r²SCAN gives RbSrF3 (space group #127) a calculated band gap of 6.84 eV.
r²SCAN predicts that VMnCo4Si2 (space group #166) has a calculated band gap of 0.00 eV.
HSE06 predicts that Rb3NdHo2Te6 (space group #12) (remark: 4f levels left out) has a calculated band gap of 1.93 eV.
HSE06 predicts that NaTl2In3Cl6 (space group C2/m) has a calculated band gap of 2.07 eV.
HSE06 predicts that Hf2Ni2GaBi (space group #122) has a calculated band gap of 0.43 eV.
r2SCAN+rVV10 gives Ba2GaBiO (space group #11) a calculated band gap of 0.27 eV.
HSE06 predicts that Ni7SiAs2P2 (space group #139) has a calculated band gap of 0.00 eV.
HSE06 gives C7H6N2S3 (space group #14) a calculated band gap of 2.24 eV.
HSE06 gives trigonal NaLiSO4 a calculated band gap of 7.69 eV.
HSE06 gives KAgYCl6 (space group #5) a calculated band gap of 1.62 eV.
HSE06 gives RbGdZnTe3 (space group #63) a calculated band gap of 2.10 eV.
HSE06 predicts that BiCuGe2S6 (space group #15) has a calculated band gap of 1.71 eV.
r²SCAN predicts that Cr3NiAs4 (space group #10) has a calculated band gap of 0.00 eV.
HSE06 gives ordered CsI0.75Br0.25 (space group #65) a calculated band gap of 4.96 eV.
HSE06 predicts that La6Sb5As (space group C2/m) has a calculated band gap of 0.00 eV.
HSE06 gives Na3MnPu2Te6 (space group #12) a calculated band gap of 0.00 eV.
HSE06 gives K3LiPtO4 (space group C2/c) a calculated band gap of 1.53 eV.
r²SCAN predicts that MoFeRuZn (space group #216) has a calculated band gap of 0.00 eV.
GW (G₀W₀@r2SCAN) predicts that olivine-type Mg2SiS4 (space group #62) has a calculated band gap of 4.94 eV.
HSE06 predicts that C6H18Cl4CoN2 (space group #2) has a calculated band gap of 4.77 eV.
r²SCAN gives ScZrPd2 (space group #123) a calculated band gap of 0.00 eV.
HSE06 predicts that C6H14Cl6N2Pt (space group #166) has a calculated band gap of 3.33 eV.
HSE06 gives TlBeMnS3 (space group #63) a calculated band gap of 0.74 eV.
r2SCAN+rVV10 predicts that C17H13N3OS (space group #11) has a calculated band gap of 2.02 eV.